DFT results

* Zn2CuIrBa4 (space group P-6m2), (11-20) surface, 11.1 Å slab: PBEsol γ_surf 0.58 J/m²
* PdCo2 (space group P-62m), (10-10) surface, 3.9 Å slab: MEAM (force field) γ_surf 2.14 J/m²
* AuGaTe3 (space group P-1), (010) surface, 12.8 Å film: mBEEF (remark: doubtful: it includes the strain energy of another functional's geometry) γ_surf 0.12 J/m²
* BiPd2 (space group P-62m), (10-10) surface, 6.7 Å slab: HSEsol (remark: doubtful: it includes the strain energy of another functional's geometry) γ_surf 1.03 J/m²
* LaBa4O5 (space group I4), (100) surface, 4.3 Å slab: WC (remark: doubtful: it includes the strain energy of another functional's geometry) γ_surf 0.79 J/m²
* Rh3Y2Si (space group P6_3/mmc), (10-10) surface, 9.5 Å slab: PET-OMat-S (machine-learned potential) γ_surf 1.42 J/m²
* Sn2Cu4Sr (space group I4/mcm), (101) surface, 14.0 Å slab: HSE06 (remark: doubtful: it includes the strain energy of another functional's geometry) γ_surf 0.94 J/m²
* CdSrBaAs2 (space group Cmc2_1), (110) surface, 8.7 Å slab: MS-PBEl (remark: doubtful: it includes the strain energy of another functional's geometry) γ_surf 0.73 J/m²